| compound | symmetry | functional | crystal density [g/cm^3] | E_compound − E_competing phases [meV per atom] | cohesive energy Ec [eV per atom] |
|---|---|---|---|---|---|
| cubic NbSI | F-43m, No. 216 | r2SCAN+rVV10 | 5.44 | 10 | 4.81 |
| Sr2CoN2 | I4/mmm | r2SCAN+rVV10 | 4.75 | -9 | 4.42 |